With DFT-HSE06, we obtain for Na4AuHCl2 [P2/m] a mean bond length between the Na site and its 6 nearest neighbours of 2.831 Å.
Calculations on Na4HClBr2 [P2/m] with DFT-HSE06 yield a mean bond length between the Na site and its 6 nearest neighbours of 2.853 Å.